DFT results

PBE+D3(BJ) predicts that the neutral point defect V_{C} in Ge2CO2 in I-4m2, No. 119 (25-atom cell) has a mean outward relaxation of the nearest neighbours around the defect of -0.088 Å and a maximum host-atom displacement Δr_max of 0.274 Å.
DFT (PBEsol) predicts that a neutral Si vacancy (site 8 of 8) in Si4C in Cm (30-atom cell) has a mean outward relaxation of the nearest neighbours around the defect of -0.469 Å and a maximum host-atom displacement Δr_max of 0.591 Å.
rVV10 predicts that the neutral point defect V_{Ge} (site 1 of 2) in SnPbGe2Se4 in Pm, No. 6 (32-atom cell) has a mean outward relaxation of the nearest neighbours around the defect of 0.006 Å and a maximum host-atom displacement Δr_max of 0.391 Å.
DFT (PBEsol) gives the neutral point defect V_{Ge} in PdNiGeSi in P21/m, No. 11 (32-atom cell) a mean outward relaxation of the nearest neighbours around the defect of 0.009 Å and a maximum host-atom displacement Δr_max of 0.093 Å.
DFT (PBEsol) gives a neutral Se-on-Sn antisite (site 3 of 4) in Sn4GeSeTe4 in Cm (30-atom cell) a mean outward relaxation of the nearest neighbours around the defect of 0.010 Å and a maximum host-atom displacement Δr_max of 0.148 Å.
DFT (PBEsol) predicts that a neutral Al-on-In antisite in InGa2AlP4 in P-4m2 (32-atom cell) has a mean outward relaxation of the nearest neighbours around the defect of -0.130 Å and a maximum host-atom displacement Δr_max of 0.131 Å.
r2SCAN meta-GGA predicts that the neutral point defect V_{N} (site 2 of 6) in ZrTiN2 in Amm2, No. 38 (24-atom cell) has a mean outward relaxation of the nearest neighbours around the defect of 0.064 Å and a maximum host-atom displacement Δr_max of 0.117 Å.
DFT (PBEsol) gives a neutral Ta vacancy in TaNb2N3 in Amm2 (30-atom cell) a mean outward relaxation of the nearest neighbours around the defect of 0.130 Å and a maximum host-atom displacement Δr_max of 0.151 Å.
DFT (PBEsol) predicts that the neutral point defect V_{Sn} in SnO2 in I4/m, No. 87 (36-atom cell) has a mean outward relaxation of the nearest neighbours around the defect of 0.084 Å and a maximum host-atom displacement Δr_max of 0.188 Å.
DFT (PBE) gives the neutral point defect V_{Fe} (site 2 of 2) in SrFe2P4O14 in P-1, No. 2 (42-atom cell) (remark: not the ground state) a mean outward relaxation of the nearest neighbours around the defect of 0.261 Å and a maximum host-atom displacement Δr_max of 0.477 Å.
DFT (PBEsol) gives a neutral Ti vacancy in TiCrC2 in R-3m (28-atom cell) a mean outward relaxation of the nearest neighbours around the defect of -0.022 Å and a maximum host-atom displacement Δr_max of 0.176 Å.
r2SCAN meta-GGA gives the neutral point defect V_{P} (next to 1 Mo, 4 Ta and 1 W) in Ta2WMoP4 in Amm2, No. 38 (24-atom cell) a mean outward relaxation of the nearest neighbours around the defect of 0.011 Å and a maximum host-atom displacement Δr_max of 0.069 Å.
DFT (PBE) predicts that a neutral Al vacancy (site 2 of 2) in InAlAs2 in Ima2 (32-atom cell) has a mean outward relaxation of the nearest neighbours around the defect of -0.182 Å and a maximum host-atom displacement Δr_max of 0.457 Å.
DFT (PBEsol) predicts that the neutral point defect Al_{In} in InAlO3 in R32, No. 155 (40-atom cell) has a mean outward relaxation of the nearest neighbours around the defect of -0.172 Å and a maximum host-atom displacement Δr_max of 0.240 Å.
DFT (PBEsol) gives the neutral point defect V_{O} (6-fold site) in A-La2O3 (30-atom cell) a mean outward relaxation of the nearest neighbours around the defect of 0.069 Å and a maximum host-atom displacement Δr_max of 0.069 Å.
DFT-LDA gives the neutral point defect V_{N} in TiN in I4/mmm, No. 139 (under -4.5% of biaxial strain in the (001) plane, 32-atom cell) a mean outward relaxation of the nearest neighbours around the defect of 0.048 Å and a maximum host-atom displacement Δr_max of 0.099 Å.
r2SCAN meta-GGA predicts that the neutral point defect P_{In} in InGaP2 in P3m1, No. 156 (36-atom cell) has a mean outward relaxation of the nearest neighbours around the defect of -0.098 Å and a maximum host-atom displacement Δr_max of 0.251 Å.
DFT (PBE) gives the neutral point defect V_{P} in GaAlP2 in P-4m2, No. 115 (32-atom cell) a mean outward relaxation of the nearest neighbours around the defect of -0.186 Å and a maximum host-atom displacement Δr_max of 0.255 Å.
DFT-LDA gives the neutral point defect Na_{Br} in Na2ClBr in R-3m, No. 166 (28-atom cell) a mean outward relaxation of the nearest neighbours around the defect of 0.148 Å and a maximum host-atom displacement Δr_max of 0.150 Å.
DFT (PBEsol) predicts that the neutral point defect V_{Cu} (11-fold site) in LaPdCu4 in R3m, No. 160 (24-atom cell) has a mean outward relaxation of the nearest neighbours around the defect of 0.009 Å and a maximum host-atom displacement Δr_max of 0.183 Å.
DFT (PBE) predicts that the neutral point defect Pd_{Ni} in PdNi2 in P-3m1, No. 164 (27-atom cell) has a mean outward relaxation of the nearest neighbours around the defect of 0.043 Å and a maximum host-atom displacement Δr_max of 0.084 Å.
DFT (PBE) gives the neutral point defect Na_{Li} in NaLiTa2O6 in R3, No. 146 (40-atom cell) a mean outward relaxation of the nearest neighbours around the defect of 0.071 Å and a maximum host-atom displacement Δr_max of 0.122 Å.
DFT (PBE) predicts that the neutral point defect Pd_{Ni} in PdNiSi in P31m, No. 157 (27-atom cell) has a mean outward relaxation of the nearest neighbours around the defect of 0.068 Å and a maximum host-atom displacement Δr_max of 0.081 Å.
DFT (PBE) predicts that the neutral point defect In_{Ga} in InGaMgO4 in R3m, No. 160 (28-atom cell) has a mean outward relaxation of the nearest neighbours around the defect of 0.126 Å and a maximum host-atom displacement Δr_max of 0.135 Å.